Calculated properties

| Compound | Space group | System | Method | Remark | Result |
|---|---|---|---|---|---|
| gas-phase reaction CuCl + SiCl$_3$ → Cu + SiCl$_4$ | - | - | PBE0-D3(BJ)//ωB97X-D3(BJ) | the same calculation in ωB97M-V missed its lab check on transition metals' reaction enthalpies | 298 K reaction enthalpy -93.7 kJ/mol |
| H-covered 4H-SiC(0001) with bilayer steps, apart from the reacting sites | - | reaction CH3* + H* → CH4(g) (recombinative desorption) at two neighbouring atoms of a step's edge (C-CH3 and C-H), 2.62 nm² simulation cell | rev-vdW-DF2//r2SCAN+rVV10 | r2SCAN+rVV10 missed its lab check on barriers; a higher saddle may lie on the way; a spin crossing wasn't calculated; the saddle covers only part of the step | E$_a$ 3.60 eV |
| clean TiN(100) | - | reaction [C4H10O3Si]H* + MoO2Cl2 → [C4H10O3Si]MoOCl2(OH)* at a full inhibitor layer of butyltrihydroxysilane (bound by Si(nBu)(OH)3 → SiC4H11O3* + ½ H2; 5.6 per nm²), 1.78 nm² surface unit cell, gas-phase pressure of 10 Pa | transition-state theory on rev-vdW-DF2//r2SCAN+rVV10 | not checked against measurements; a higher saddle may lie on the way; with estimated vibrations | Arrhenius activation energy E$_a$ with the adsorbed state as initial state, T = 400 °C 2.66 eV; log10 k$_{fwd}$ (k$_{fwd}$ in s⁻¹, adsorbed reactant) at 400 °C -9.4; log10(k_−1/s⁻¹) for the reverse step at 400 °C 12.5; log10 of the forward rate per site in s⁻¹ at 400 °C, ignoring the reverse reaction -20.3 |
| underdense amorphous InGaZnO$_4$ of density 5.24 g/cm³ | - | O atom (bonded to 2 In and 1 Zn; 2.97 Å from the defect) at an O vacancy (charge +2; the missing O was bonded to 1 In, 2 Ga and 1 Zn; nearest metals Ga at 1.9 Å, Ga at 2.0 Å, Zn at 2.1 Å, In at 2.5 Å and Zn at 3.7 Å) | HSE06 on r2SCAN geometries | such values missed their lab check; a learned potential made the glass; includes a lasting rearrangement of the glass | ¹⁷O quadrupolar coupling constant C_Q 4.31 MHz |
| monoclinic Ga$_2$O$_3$ | - | Mo interstitial (Mo$_\text{i}$), optimal growth conditions for doping, Mo at -0.08 eV on a chemical-potential scale where the pure element is 0 | r2SCAN with HSE06 band edges | a lower state may be missing; an unsure finite-size correction; not checked against measurements | formation energy at the VBM for charge state +6 -9.41 eV; formation energy at the VBM for charge state +5 -8.42 eV; formation energy at the VBM for charge state +4 -6.99 eV; formation energy at the VBM for charge state +3 -4.15 eV; E$_{form}$ (E$_F$ at midgap) 1.40 eV |
| otherwise H-covered Si(110) | - | reaction SiH2CH3* + H* → SiH2* + CH4(g) (elimination from an adsorbed fragment; the group's CH3 leaves with the other site's H) at two bonded surface atoms (Si-SiH2CH3 and Si-H), 1.25 nm² cell | HSE06-D3(BJ)//r2SCAN+rVV10 with a ωB97M-V cluster correction | not checked against measurements | E$_a$ 3.01 eV |
| RuO(cymene) adsorbed on Ru(0001) | - | cymene: p-cymene | r2SCAN+rVV10//rev-vdW-DF2 | the same calculation in rev-vdW-DF2 missed its lab check | formation energy relative to Ru(s), CH$_4$(g), H$_2$O(g) and H$_2$(g) 8.24 eV |
| the reaction Al(MeCp)I2* → AlI2* + (MeCp)* on Al/Sc-terminated Al3Sc(111) | - | - | harmonic transition-state theory on RPBE//rev-vdW-DF2 | - | lg(k$_{fwd}$/s⁻¹) at 200 °C 10.9; lg(k$_{fwd}$/s⁻¹) at 300 °C 11.2; lg(k$_{fwd}$/s⁻¹) at 400 °C 11.4; 300 °C reverse rate constant per site at unit coverages, log10(k/s⁻¹) 8.2; log₁₀ of the surface reaction probability per collision from the gas phase at 300 °C -0.2 |
| gaseous Al2Me6 | - | name: trimethylaluminium dimer | binary-encounter-Bethe (BEB) theory on Hartree-Fock orbitals with an ωB97M-V threshold | not checked against measurements | peak value of the total electron ionisation cross-section Q$_{ion}$ 23.7 Å²; electron ionization (EI) cross-section peak energy 69 eV |
| Σ5(110)/(7$\bar{1}$0)[001] asymmetric tilt GB in fcc Al | - | - | RPBE | not checked against measurements | W$_{sep}$ 1.33 J m-2 |
| rutile SnO2 | P42/mnm | Si on Sn's site, with the pure elements as reservoirs | HSE06 | not checked against measurements | E$_{form}$ (E$_F$ at midgap) -1.64 eV; q minimizing the formation energy E$_f$(q) at E$_F$ = E$_g$/2 above the VBM 0.00 e; formation energy at the VBM for charge state +2 -2.37 eV; formation energy at the VBM for charge state +1 -2.14 eV; formation energy at the VBM for charge state 0 -1.64 eV |
| amorphous phase of In-Ga-Zn-O with 1:1:2 cation stoichiometry | - | O atom (bonded to 1 In and 3 Zn; 3.13 Å from the defect) at interstitial H (charge +1; as a hydroxyl; nearest metals Zn at 2.6 Å, In at 2.6 Å, In at 2.8 Å, Zn at 2.8 Å and Ga at 3.0 Å) | r²SCAN | not checked against measurements; a learned potential made the glass; without the cell's charged background, about 0.2 eV higher per unit of positive charge; with the core hole its sign may differ | initial-state O 1s core-level shift (CLS) from the mean O binding energy in the defect-free film -0.02 eV; initial-state chemical shift of the O 1s XPS binding energy from the same atom's defect-free value 0.15 eV |
| neutral Tc atom interacting with a neutral Bi atom in vacuum | - | lowest electronic state found, relative to the separated-atom limit | scalar-relativistic Hartree-Fock | not checked against measurements | interatomic potential energy U(r) at r = 0.4 Å 8074.7 eV; interatomic potential energy U(r) at r = 0.45 Å 5648.4 eV; interatomic potential energy U(r) at r = 0.5 Å 4069.5 eV; interatomic potential energy U(r) at r = 0.6 Å 2270.2 eV; interatomic potential energy U(r) at r = 0.7 Å 1323.9 eV; interatomic potential energy U(r) at r = 0.8 Å 788.5 eV |
| wurtzite GaN | P6$_3$mc, hexagonal | Ga vacancy neighboring Sn replacing Ga (VGa–SnGa), total magnetic moment 2 μB for q = 0 and 1 μB for q = -1 | r²SCAN | the carrier moves to other atoms on the way, and a lower barrier may exist; such barriers missed their lab check, and real ones can be far lower | Marcus barrier height for electron trapping at the defect with charge 0 0.57 eV |
| Ta(NH$_2$)F* dissociation to Ta(NH)F* + H* over ε-TaN(10$\bar{1}$1) with N termination | - | - | rev-vdW-DF2 | this method missed its lab check | E$_a$ from the adsorbed reactant 0.84 eV |
| reaction 1/2 [Cu(iPr-amd)]2(g) → Cu(s) + 4/3 CH3CCH(g) + C2H2(g) + 2 HCN(g) + 23/6 H2(g) | - | iPr-amd: N,N'-diisopropylacetamidinate | RPBE//rev-vdW-DF2 | this method missed its lab check, putting depositions too far uphill | electronic energy of reaction 8.46 eV; free energy of reaction, ΔG$_r$, at 200 °C and a partial pressure of 1 bar for each gas 1.74 eV; free energy of reaction, ΔG$_r$, at 300 °C and a partial pressure of 1 bar for each gas 0.59 eV; free energy of reaction, ΔG$_r$, at 400 °C and a partial pressure of 1 bar for each gas -0.57 eV |